Calculations on ZnNi2AuN (space group P4/mmm) (on the lattice of MgNi2AuN) with r2SCAN+rVV10 yield a net magnetic moment of 0.0 μB per atom. With MACE-MPA-0 (machine-learned potential), we obtain for Ti3Ir2NiAl3 (space group P-62m) a bulk modulus of 147 GPa. With optB88-vdW, we obtain for NbW3 (space group Ama2, No. 40) (remark: doubtful) a density of states within about 0.2 eV of the Fermi level of 0.701 states/eV per atom. Calculations on InNaP2S3Se3 (space group P1, No. 1) with mTASK yield a mean electron effective mass of 0.70 electron masses. Calculations on Eu4PdPt (space group C2/m, No. 12) with r²SCAN yield a volume of 35 Å³ per atom. Calculations on BaCu2GaGe (space group I-4m2, No. 119) with HSE06 yield a density of states within about 0.2 eV of the Fermi level of 0.420 states/eV per atom. With r²SCAN, we obtain for V3WZr2 (space group R-3m, No. 166) a computed band gap of 0.0 eV. Calculations on Al2LaSi2 (space group P-3m1, No. 164) (+3% equibiaxial strain in (0001)) with HSE06 yield a density of states within about 0.2 eV of the Fermi level of 0.308 states/eV per atom, an energy relative to the unstrained cell of 15.41 meV/atom and a mean in-plane stress, positive in tension of 3.601 GPa. With r2SCAN+SOC, we obtain for α′-Ag3In (applied [001]–[110] shear of +1.12%) a density of states within about 0.2 eV of the Fermi level of 0.289 states/eV per atom, a mean Fermi velocity of 12.59 10⁵ m/s, an energy relative to the unstrained cell of 0.013 meV/atom and a shear stress of 0.166 GPa. Calculations on CaLuS2 (space group R-3m) with HSE06 (remark: doubtful: it includes the strain energy of another functional's geometry) yield a formation energy of -2.1 eV per atom. With vdW-DF3-opt2, we obtain for Al2GaSiSr (space group I4mm, No. 107) a formation energy of -0.3 eV per atom. Calculations on As4Se3 (space group R-3m, No. 166) with rVV10 (remark: without LO-TO splitting) yield a highest zone-center phonon frequency of 252 cm⁻¹. Calculations on N5Nb2TaV2 (space group P3m1, No. 156) with PBEsol yield an elastic constant C33 of 851.1 GPa, an elastic constant C44 of 241.7 GPa, a Poisson's ratio (Hill average) of 0.217, a longitudinal speed of sound in a polycrystal of 8.515 km/s, a transverse speed of sound in a polycrystal of 5.119 km/s and an elastic Debye temperature of 787.9 K. Calculations on Hg5Se4Te (space group R3m, No. 160) with r2SCANh yield a computed band gap of 0.0 eV. With PET-OMAD-S (machine-learned potential), we obtain for MoNb2TaW2 (space group Cmmm, No. 65) a lowest optical phonon at the zone centre (negative if imaginary) of 56.14 cm⁻¹. Calculations on MnFeZn4 (space group P4/mmm) (+1.6% uniaxial strain along [100]) with HSE06 yield a density of states within about 0.2 eV of the Fermi level of 0.256 states/eV per atom, a spin polarisation near the Fermi level of -22.29 % and a largest spin moment on one atom of 4.218 μB. With r²SCAN, we obtain for Al3As2P (space group Imm2, No. 44) (-3% equibiaxial strain in (001)) a computed band gap of 1.5 eV. Calculations on Bi2Ge2O7 (space group C2/m) with PBEsol yield a lowest optical phonon at the zone centre (negative if imaginary) of 18.56 cm⁻¹, a mean electronic relative permittivity of 4.780 and a long-wavelength refractive index (mean over directions) of 2.186. Experiment gives BiIO (P4/nmm) a smallest direct gap of 1.94 eV (298 K, optical absorption). With HSE06+D3(BJ), we obtain for tetragonal BiIO (space group P4/nmm, No. 129) a computed smallest direct gap of 2.650 eV. Calculations on CaClNSr (space group P-3m1, No. 164) with PBEsol yield a shear modulus (Hill average) of 34.66 GPa, a Young's modulus (Hill average) of 86.69 GPa, an elastic constant C11 of 113.0 GPa, an elastic constant C12 of 36.57 GPa and an elastic constant C13 of 28.33 GPa. With MACE-MPA-0 (machine-learned potential), we obtain for Nb2Ni (space group I4/mcm, No. 140) (+0.8% equibiaxial strain in (100)) a volume of 16 Å³ per atom. With r²SCAN, we obtain for In3SbSe2 (space group Immm, No. 71) (under 0.5 GPa pressure) a volume of 26 Å³ per atom. With rVV10, we obtain for WSeS (space group P-6m2) (2 + 2 superlattice) a volume of 20 Å³ per atom. With PBEsol, we obtain for Al3Mn2V (space group P4/mmm, No. 123) a formation energy of -0.2 eV per atom. With MACE-MPA-0 (machine-learned potential), we obtain for BaNa2O2 (space group P-3m1, No. 164) a bulk modulus of 51 GPa. Calculations on Sr2CrSbO6 (space group C2/m) with HISS yield a net magnetic moment of 0.3 μB per atom. With r²SCAN, we obtain for Co2GaSc3 (space group P4/mmm, No. 123) (-1.2% [001] uniaxial strain) a volume of 17 Å³ per atom. Calculations on AsCaLaS (space group R3m, No. 160) with r²SCAN yield a lowest optical phonon at the zone centre (negative if imaginary) of 115.7 cm⁻¹, a mean electronic relative permittivity of 7.940 and a long-wavelength refractive index (mean over directions) of 2.818. With PBEsol, we obtain for Bi3Ga2In (space group I-4m2, No. 119) (remark: metallic, and in good metals electrons carry most of the heat; the lattice part leaves out scattering by electrons, so may be too high) a lowest optical phonon at the zone centre (negative if imaginary) of 25.34 cm⁻¹, a mean lattice thermal conductivity at 300 K of 4.242 W/(m K), a lattice thermal conductivity along the c axis at 300 K of 3.989 W/(m K) and a mean lattice thermal conductivity at 300 K with a single isotope of each element of 4.252 W/(m K). Calculations on CCs2N2 (space group C2/m, No. 12) with HSE06 yield a formation energy of -0.5 eV per atom. Calculations on LiNbO6Sc2 (space group R3, No. 146) (biaxially strained by +4.5% in the (0001) plane, cell otherwise fixed) with r²SCAN yield an energy relative to the unstrained cell of 47.13 meV/atom and a mean in-plane stress, positive in tension of 13.32 GPa. Calculations on AgTi3 (space group Pm-3n, No. 223) (biaxially strained by -3% in the (001) plane, cell otherwise fixed) with PET-OMat-S (machine-learned potential) yield an energy relative to the unstrained cell of 28.64 meV/atom and a mean in-plane stress, positive in tension of -9.709 GPa.